Computed values

PBEsol on r2SCAN+rVV10 geometries gives an unsupported (110) slab of rutile GeO2 (space group P42/mnm) containing 4 cation layers (2×1 cell, with 2 H2O taken up on each face per 36 Å² cell) (remark: the same calculation in r2SCAN+rVV10 missed its lab check) a specific surface energy (mean of both faces, relative to the crystal and free H2O at 0 K) of -0.27 J/m² and an adsorption energy per H2O relative to the bare film (negative if favorable) of -1.413 eV. r2SCAN on r2SCAN+rVV10 geometries gives a free-standing (100) slab of antipolar orthorhombic (Pbca) ZrO2 with 6 cation layers (indexed on a 10.1 × 5.3 × 5.1 Å cell, with 2 HF taken up on each face per 27 Å² cell) (remark: not checked against measurements) a specific surface energy (mean of both faces, relative to the crystal and free HF at 0 K) of -0.91 J/m², a formation energy relative to monoclinic P21/c bulk and gas-phase HF at 0 K of -214.3 meV per cation, a parent-crystal ΔE vs. bulk monoclinic (P21/c) of 39.8 meV per cation and an adsorption energy per HF relative to the bare film (negative if favorable) of -2.331 eV. HSE06 on r2SCAN+rVV10 geometries predicts that a free-standing (001) film of 6 cation layers cut from tetragonal (P42/nmc) HfO2 (indexed on a 3.6 × 3.6 × 5.2 Å cell, at +1.5% biaxial strain, bare) (remark: not checked against measurements; it may have no barrier to the lower form; only metastable) has a specific surface energy (mean of both faces, relative to the equally strained crystal) of 1.19 J/m², a total energy referenced to the zero-strain bulk monoclinic phase (space group P21/c) of 506.3 meV per cation and a magnitude of the vacuum-level offset between the two faces of 0.00 eV. PBEsol on r2SCAN+rVV10 geometries gives a free-standing (010) slab of antipolar orthorhombic (Pbca) Hf0.5Zr0.5O2 with 8 cation layers (indexed on a 10.0 × 5.2 × 5.1 Å cell, Hf and Zr in alternate planes, bare) (remark: not checked against measurements) a specific surface energy (mean of both faces) of 1.70 J/m², an energy above the bulk monoclinic (P21/c) polymorph of 376.7 meV per cation, a parent-crystal ΔE vs. bulk monoclinic (P21/c) of 40.9 meV per cation and a magnitude of the vacuum-level offset between the two faces of 0.88 eV. optB88-vdW//rev-vdW-DF2 predicts that a (211)-oriented Rh surface (#225) (remark: not checked against measurements) has a specific surface energy of 2.59 J/m². one-shot HSE06 on r2SCAN+rVV10 orbitals and geometries gives an unsupported (101) slab of rutile SnO2 (space group P42/mnm) containing 6 cation layers (with 1 HF taken up on each face per 27 Å² cell) (remark: not checked against measurements) a specific surface energy (mean of both faces, relative to the crystal and free HF at 0 K) of 0.45 J/m², a formation energy from bulk rutile (P42/mnm) and free HF molecules at 0 K of 125.7 meV per cation and an adsorption energy per HF relative to the bare film (negative if favorable) of -2.029 eV. r2SCAN+rVV10 gives a free-standing (110) film of 10 cation layers cut from rock salt (Fm-3m) MgO (at +2% biaxial strain, bare) (remark: not checked against measurements) a specific surface energy (mean of both faces, relative to the equally strained crystal) of 2.63 J/m², an energy relative to the bulk rock salt (Fm-3m) phase without strain of 442 meV per cation, an energy of the equally strained crystal that it was cut from relative to the bulk rock salt (Fm-3m) phase without strain of 18.4 meV per cation and a magnitude of the vacuum-level offset between the two faces of 0.00 eV. rev-vdW-DF2 gives a (310)-oriented CoSi surface (#198) (outer planes as cut: Si/Si/Co/Si at depths of 0.0/0.2/0.3/0.6 Å) (remark: not checked against measurements) a specific surface energy (at mid-range chemical potentials) of 2.33 J/m², a specific surface energy (Si-poor limit) of 2.44 J/m² and a specific surface energy (Si-rich limit) of 2.22 J/m². RPBE on rescaled PBEsol geometries gives a (021)-oriented NiSi2 surface (fluorite structure, unreconstructed, terrace ending in a whole Si-Ni-Si layer, vicinal to (111), lowest-energy edge termination in PBEsol at midway chemical potentials, whose least coordinated atom is Si with 6 neighbours, with 1 more Si atom per period than the crystal and its terraces would have) (remark: not checked against measurements) a specific surface energy (chemical potentials midway between the pure elements' limits) of 1.18 J/m². PBEsol on r2SCAN+rVV10 geometries gives the 4-cation-layer free-standing (100) slab of C2/m θ-Al2O3 (indexed on a 11.8 × 2.9 × 5.6 Å cell, bare) (remark: not checked against measurements) a specific surface energy (mean of both faces) of 0.73 J/m², an energy relative to the bulk α (corundum, R-3c) phase of 279.5 meV per cation, an energy of the crystal that it was cut from relative to the bulk α (corundum, R-3c) phase of 94.7 meV per cation and a magnitude of the vacuum-level offset between the two faces of 0.00 eV. RPBE//rev-vdW-DF2 predicts that a (110)-oriented WSi2 surface (#139) (axes: 3.2 × 3.2 × 7.9 Å) (remark: not checked against measurements) has a specific surface energy of 2.12 J/m². HSE06 on r2SCAN+rVV10 geometries gives a free-standing (01-11) film of 6 cation layers cut from hexagonal (P-3m1) La2O3 (indexed on a 3.9 × 3.9 × 6.1 Å cell, bare) (remark: not checked against measurements) a specific surface energy (mean of both faces) of 0.68 J/m², an energy relative to the bulk hexagonal (P-3m1) phase of 192.2 meV per cation and a magnitude of the vacuum-level offset between the two faces of 0.00 eV. one-shot HSE06 on r2SCAN+rVV10 orbitals and geometries gives a freestanding (010)-oriented brookite (Pbca) TiO2 film 5 cation layers thick (indexed on a 9.2 × 5.4 × 5.1 Å cell, bare) (remark: not checked against measurements) a specific surface energy (mean of both faces) of 0.91 J/m². optB88-vdW//rev-vdW-DF2 predicts that a (112)-oriented CuAl2 surface (#140) (outer planes as cut: Al/Al/Al2Cu2/Al at depths of 0.0/0.8/1.4/2.1 Å, axes: 6.0 × 6.0 × 4.9 Å) (remark: not checked against measurements) has a specific surface energy (at mid-range chemical potentials) of 1.05 J/m².